Computed values

1. SnPb5C4Ge2 (P1, No. 1): rev-vdW-DF2 D(E) averaged from about 0.4 eV below to about 0.4 eV above EF 0.185 states/eV per atom
2. ordered HfIn0.5Ga0.5 (P4/mmm, No. 123): WC (remark: without LO-TO splitting) highest phonon wavenumber at q = 0 (without LO–TO splitting) 215 cm^-1
3. ordered Sn0.6Ge0.4S2 (P-3m1, No. 164): DFT-LDA computed direct band gap 0.688 eV
4. CaLaIrCu (Amm2, No. 38): hybrid DFT (HSE06) volume 23.8 Å^3/atom
5. BaMg2As2O8 (R-3, No. 148): DFT (r2SCAN) enthalpy of formation -2.35 eV per atom
6. La2RuPd (P4/mmm, No. 123): PET-OMat-S (machine-learned potential) bulk modulus 78 GPa
7. Cu2MgSiTe4 (I-4): PET-MAD-S 1.6 (machine-learned potential) volume 27.8 Å^3/atom
8. 1T-PtS2 (P-3m1, No. 164), (10-10) biaxial strain, ε = +1.5%: HSE06+D3 minimum optical phonon frequency ω_min at the Γ point (imaginary modes negative) 322.4 cm^-1
9. Sr2H3Br (P-3m1, No. 164): SOGGA stiffness matrix element C13 18.54 GPa, stiffness matrix element C33 67.29 GPa, stiffness matrix element C44 26.78 GPa, Poisson's ratio from the Hill-averaged bulk and shear moduli 0.234, longitudinal sound velocity vl (polycrystalline) 4.210 km s⁻¹, isotropic aggregate VS 2.482 km s⁻¹
10. Nb2TaMo (Cmm2): PBEsol+DMFT maximum PM-phase persistent d-shell moment 0.123 μ_B, largest equal-time local magnetic moment of any d shell 1.746 μ_B, effective mass enhancement 1.078
11. Cs3AuCl2 (I4/mmm): hybrid DFT (HSE06) enthalpy of formation -1.46 eV per atom
12. ordered In0.5Ga0.5AlO3 (R-3, No. 148): DFT (PBEsol) total (electronic + ionic) dielectric constant 11.1
13. HfSnS2Se2 (C2/m): hybrid DFT (HSE06) (remark: doubtful: it includes the strain energy of another functional's geometry) enthalpy of formation -0.98 eV per atom
14. HgZn2S3 (R3m): DFT (r2SCAN) harmonic average of the effective mass of holes over crystal directions 0.421 mₑ
15. Mg6Hf2ZrIn3 (C2/m), at 4 GPa: DFT (r2SCAN) minimum optical phonon frequency ω_min at the Γ point (imaginary modes negative) 81.29 cm^-1
16. Pb4Si3C (P3m1, No. 156): hybrid DFT (HSE06) bulk modulus 55 GPa
17. Mg3Ga2O6 (R3m, No. 160), (0001) biaxial strain, ε = -1.6%: WC computed band-gap energy 2.78 eV
18. Zr2CuP (Amm2, No. 38): AM05 computed band-gap energy 0.00 eV
19. ordered In0.25Ga0.75As0.25Sb0.75 (P3m1, No. 156): PET-MAD-S 1.6 (machine-learned potential) (remark: without LO-TO splitting) highest phonon wavenumber at q = 0 (without LO–TO splitting) 250 cm^-1
20. BaMg2O3 (Immm, No. 71), (100) biaxial strain, ε = -0.8%: SG4 computed band-gap energy 3.13 eV
21. ordered Hf0.5Ti0.5Al3 (P-6m2, No. 187): r²SCAN+D3(BJ) volume 16.0 Å^3/atom
22. In6AlSb7 (I-4m2, No. 119): DFT (PBEsol) enthalpy of formation -0.07 eV per atom
23. CaZn2SiGe (Cmcm): hybrid DFT (HSE06) D(E) averaged from about 0.4 eV below to about 0.4 eV above EF 0.182 states/eV per atom, ω_max(Γ) of the simulation cell 377.9 cm^-1
24. Hf2TiNi (P4mm, No. 99): mBEEF computed band-gap energy 0.00 eV
25. TiV2Ru (F-43m, No. 216), 3 GPa: HISS minimum optical phonon frequency ω_min at the Γ point (imaginary modes negative) 148.4 cm^-1
26. ordered Ge0.25Si0.75C (P-4m2, No. 115): DFT (PBEsol) minimum optical phonon frequency ω_min at the Γ point (imaginary modes negative) 205.7 cm^-1, ⟨ε∞⟩ 7.307, mean long-wavelength refractive index 2.703
27. GaP (Cmc21): DFT (PBEsol) G_Hill 52.57 GPa, Hill-averaged Young's modulus 130.5 GPa, ω_max(Γ) of the simulation cell 365.8 cm^-1, Poisson's ratio from the Hill-averaged bulk and shear moduli 0.242, longitudinal sound velocity vl (polycrystalline) 6.088 km s⁻¹, isotropic aggregate VS 3.554 km s⁻¹; vs measured: GaP (F-43m): Young's modulus = 142 GPa, Poisson's ratio = 0.31 (single crystal), longitudinal speed of sound = 6.32 km/s (298 K), transverse speed of sound = 3.75 km/s; GaP (zincblende, F-43m): shear modulus = 58 GPa (isotropic polycrystal average)
28. Ta2Pd3Ag (P4mm, No. 99): MACE-MPA-0 (machine-learned potential) (remark: doubtful: the cell is unstable against strain in DFT) bulk modulus 197 GPa
29. TiIrCoAl (F-43m, No. 216): DFT (PBEsol) net magnetization 0.25 μB/atom
30. RhSn2 (I4/mcm, No. 140), biaxially strained by +3% in the (110) plane, cell otherwise fixed: DFT (r2SCAN) mean nearest-neighbour (NN) spacing 2.843 Å, shortest Rh–neighbor distance in the first coordination shell 2.829 Å, distance from Rh to its farthest first-shell neighbor 2.940 Å
31. Mn3HgS3Te (Pmm2, No. 25): DFT (PBEsol) (remark: not the ground state) enthalpy of formation -0.23 eV per atom
32. NaAlS2 (P-4m2, No. 115): hybrid DFT (HSE06) computed direct band gap 3.759 eV